Computed values

r2SCAN + Landauer transport predicts that B at the Σ13 (431) symmetric tilt boundary with a [-111] tilt axis in bcc molybdenum (interstitial solute, N/A = 0.99 nm⁻²) (remark: this method missed its lab check on pure metals' clean boundaries; may not be converged) has a ΔRA relative to the clean boundary of -0.008 fΩ m², an area-normalized resistance of 0.802 fΩ m², a R̄ of 48.7 % and an area-normalised Landauer conductance, G/A of 0.6075 ×10¹⁵ S/m².